{"formula": "cubic TiVMoRh", "sg": "F-43m, cubic", "xc": "r2SCAN", "σ_abs/V for a small spherical nanoparticle in water at λ = 400–700 nm [μm²/μm³]": 7.6, "σ_abs/V for a small spherical nanoparticle in water at λ = 700–1350 nm [μm²/μm³]": 2.1}
{"formula": "cubic Y2ZnAl", "sg": "Fm-3m, cubic", "xc": "r2SCAN", "σ_abs/V for a small spherical nanoparticle in water at λ = 400–700 nm [μm²/μm³]": 13, "σ_abs/V for a small spherical nanoparticle in water at λ = 700–1350 nm [μm²/μm³]": 3.3}
{"formula": "orthorhombic In (indium metal)", "sg": "Cmcm, orthorhombic", "xc": "r2SCAN", "σ_abs/V for a small spherical nanoparticle in water at λ = 400–700 nm [μm²/μm³]": 3.8, "σ_abs/V for a small spherical nanoparticle in water at λ = 700–1350 nm [μm²/μm³]": 1.0}
{"formula": "tetragonal PtAg4Zn5", "sg": "P4/mmm, tetragonal", "xc": "r2SCAN", "σ_abs/V for a small spherical nanoparticle in water at λ = 400–700 nm [μm²/μm³]": 22, "σ_abs/V for a small spherical nanoparticle in water at λ = 700–1350 nm [μm²/μm³]": 1.8}
{"formula": "hexagonal La2Pt3Ga6", "sg": "P-62m, hexagonal", "xc": "r2SCAN", "σ_abs/V for a small spherical nanoparticle in water at λ = 400–700 nm [μm²/μm³]": 21, "σ_abs/V for a small spherical nanoparticle in water at λ = 700–1350 nm [μm²/μm³]": 4.7}
{"formula": "cubic Ca2PtAu", "sg": "Fm-3m, cubic", "xc": "r2SCAN", "σ_abs/V for a small spherical nanoparticle in water at λ = 400–700 nm [μm²/μm³]": 25, "σ_abs/V for a small spherical nanoparticle in water at λ = 700–1350 nm [μm²/μm³]": 8.1}
{"formula": "YScGa3", "sg": "Cmcm", "xc": "r2SCAN", "σ_abs/V for a small spherical nanoparticle in water at λ = 400–700 nm [μm²/μm³]": 17, "σ_abs/V for a small spherical nanoparticle in water at λ = 700–1350 nm [μm²/μm³]": 5.7}
{"formula": "tetragonal Mg2Rh4InSn", "sg": "P4/mmm, tetragonal", "xc": "r2SCAN", "σ_abs/V for a small spherical nanoparticle in water at λ = 400–700 nm [μm²/μm³]": 18, "σ_abs/V for a small spherical nanoparticle in water at λ = 700–1350 nm [μm²/μm³]": 5.7}
{"formula": "orthorhombic TiNi2Pt", "sg": "Cmcm, orthorhombic", "xc": "r2SCAN", "σ_abs/V for a small spherical nanoparticle in water at λ = 400–700 nm [μm²/μm³]": 7.7, "σ_abs/V for a small spherical nanoparticle in water at λ = 700–1350 nm [μm²/μm³]": 2.1}
{"formula": "LaPd6Sb4", "sg": "P-6m2", "xc": "r2SCAN", "σ_abs/V for a small spherical nanoparticle in water at λ = 400–700 nm [μm²/μm³]": 20, "σ_abs/V for a small spherical nanoparticle in water at λ = 700–1350 nm [μm²/μm³]": 6.8}
{"formula": "monoclinic Pd8SnBi2", "sg": "C2/m, monoclinic", "xc": "r2SCAN", "σ_abs/V for a small spherical nanoparticle in water at λ = 400–700 nm [μm²/μm³]": 19, "σ_abs/V for a small spherical nanoparticle in water at λ = 700–1350 nm [μm²/μm³]": 4.4}
{"formula": "Dy4CoCd", "sg": "F-43m", "xc": "r2SCAN", "σ_abs/V for a small spherical nanoparticle in water at λ = 400–700 nm [μm²/μm³]": 14, "σ_abs/V for a small spherical nanoparticle in water at λ = 700–1350 nm [μm²/μm³]": 5.2}
{"formula": "rhombohedral Zr4C3N", "sg": "R-3m, rhombohedral", "xc": "r2SCAN", "σ_abs/V for a small spherical nanoparticle in water at λ = 400–700 nm [μm²/μm³]": 12, "σ_abs/V for a small spherical nanoparticle in water at λ = 700–1350 nm [μm²/μm³]": 12}
{"formula": "tetragonal TiMn2Ga4", "sg": "I4/mmm, tetragonal", "xc": "r2SCAN", "σ_abs/V for a small spherical nanoparticle in water at λ = 400–700 nm [μm²/μm³]": 12, "σ_abs/V for a small spherical nanoparticle in water at λ = 700–1350 nm [μm²/μm³]": 5.6}
{"formula": "orthorhombic Ba2PtAg", "sg": "Amm2, orthorhombic", "xc": "r2SCAN", "σ_abs/V for a small spherical nanoparticle in water at λ = 400–700 nm [μm²/μm³]": 20, "σ_abs/V for a small spherical nanoparticle in water at λ = 700–1350 nm [μm²/μm³]": 8.7}
{"formula": "Ta3Te2", "sg": "I4/mmm", "xc": "r²SCAN+rVV10", "σ_abs/V for a small spherical nanoparticle in water at λ = 400–700 nm [μm²/μm³]": 13, "σ_abs/V for a small spherical nanoparticle in water at λ = 700–1350 nm [μm²/μm³]": 4.9}
{"formula": "tetragonal Mg2Zn2In", "sg": "P4/mbm, tetragonal", "xc": "r2SCAN", "σ_abs/V for a small spherical nanoparticle in water at λ = 400–700 nm [μm²/μm³]": 10, "σ_abs/V for a small spherical nanoparticle in water at λ = 700–1350 nm [μm²/μm³]": 1.1}
{"formula": "orthorhombic VRuPd", "sg": "Cmc21, orthorhombic", "xc": "r2SCAN", "σ_abs/V for a small spherical nanoparticle in water at λ = 400–700 nm [μm²/μm³]": 8.1, "σ_abs/V for a small spherical nanoparticle in water at λ = 700–1350 nm [μm²/μm³]": 2.8}
{"formula": "TaMoCo4", "sg": "F-43m", "xc": "r2SCAN", "σ_abs/V for a small spherical nanoparticle in water at λ = 400–700 nm [μm²/μm³]": 10, "σ_abs/V for a small spherical nanoparticle in water at λ = 700–1350 nm [μm²/μm³]": 3.8}
{"formula": "tetragonal HfZr2Rh", "sg": "P4/mmm, tetragonal", "xc": "r2SCAN", "σ_abs/V for a small spherical nanoparticle in water at λ = 400–700 nm [μm²/μm³]": 16, "σ_abs/V for a small spherical nanoparticle in water at λ = 700–1350 nm [μm²/μm³]": 4.8}
{"formula": "tetragonal FeNi2Rh", "sg": "I-4m2, tetragonal", "xc": "r2SCAN", "σ_abs/V for a small spherical nanoparticle in water at λ = 400–700 nm [μm²/μm³]": 10, "σ_abs/V for a small spherical nanoparticle in water at λ = 700–1350 nm [μm²/μm³]": 4.0}
{"formula": "Pd8Ge", "sg": "I4/mmm", "xc": "r2SCAN", "σ_abs/V for a small spherical nanoparticle in water at λ = 400–700 nm [μm²/μm³]": 17, "σ_abs/V for a small spherical nanoparticle in water at λ = 700–1350 nm [μm²/μm³]": 3.5}
{"formula": "hexagonal LaCo2Ga9", "sg": "P6/mmm, hexagonal", "xc": "r2SCAN", "σ_abs/V for a small spherical nanoparticle in water at λ = 400–700 nm [μm²/μm³]": 9.8, "σ_abs/V for a small spherical nanoparticle in water at λ = 700–1350 nm [μm²/μm³]": 2.5}
{"formula": "Rh4Sn3Bi", "sg": "Pm", "xc": "r2SCAN", "σ_abs/V for a small spherical nanoparticle in water at λ = 400–700 nm [μm²/μm³]": 16, "σ_abs/V for a small spherical nanoparticle in water at λ = 700–1350 nm [μm²/μm³]": 4.4}
{"formula": "tetragonal SrRu4Ge6", "sg": "I-42m, tetragonal", "xc": "r2SCAN", "σ_abs/V for a small spherical nanoparticle in water at λ = 400–700 nm [μm²/μm³]": 8.6, "σ_abs/V for a small spherical nanoparticle in water at λ = 700–1350 nm [μm²/μm³]": 4.8}
{"formula": "Ca4Cu3Ag", "sg": "Pmm2", "xc": "r2SCAN", "σ_abs/V for a small spherical nanoparticle in water at λ = 400–700 nm [μm²/μm³]": 39, "σ_abs/V for a small spherical nanoparticle in water at λ = 700–1350 nm [μm²/μm³]": 6.1}
{"formula": "tetragonal ScPdSn4", "sg": "I4/mcm, tetragonal", "xc": "r2SCAN", "σ_abs/V for a small spherical nanoparticle in water at λ = 400–700 nm [μm²/μm³]": 14, "σ_abs/V for a small spherical nanoparticle in water at λ = 700–1350 nm [μm²/μm³]": 3.9}
{"formula": "tetragonal WRh8", "sg": "I4/mmm, tetragonal", "xc": "r2SCAN", "σ_abs/V for a small spherical nanoparticle in water at λ = 400–700 nm [μm²/μm³]": 6.5, "σ_abs/V for a small spherical nanoparticle in water at λ = 700–1350 nm [μm²/μm³]": 2.2}
{"formula": "cubic CmAg5", "sg": "F-43m, cubic", "xc": "r2SCAN", "σ_abs/V for a small spherical nanoparticle in water at λ = 400–700 nm [μm²/μm³]": 26, "σ_abs/V for a small spherical nanoparticle in water at λ = 700–1350 nm [μm²/μm³]": 5.2}
{"formula": "tetragonal MgRuSi", "sg": "P4/nmm, tetragonal", "xc": "r2SCAN", "σ_abs/V for a small spherical nanoparticle in water at λ = 400–700 nm [μm²/μm³]": 19, "σ_abs/V for a small spherical nanoparticle in water at λ = 700–1350 nm [μm²/μm³]": 4.4}
{"formula": "cubic BaMg2", "sg": "Fd-3m, cubic", "xc": "r2SCAN", "σ_abs/V for a small spherical nanoparticle in water at λ = 400–700 nm [μm²/μm³]": 30, "σ_abs/V for a small spherical nanoparticle in water at λ = 700–1350 nm [μm²/μm³]": 5.2}
{"formula": "cubic Ti2RhGa", "sg": "F-43m, cubic", "xc": "r2SCAN", "σ_abs/V for a small spherical nanoparticle in water at λ = 400–700 nm [μm²/μm³]": 9.6, "σ_abs/V for a small spherical nanoparticle in water at λ = 700–1350 nm [μm²/μm³]": 1.7}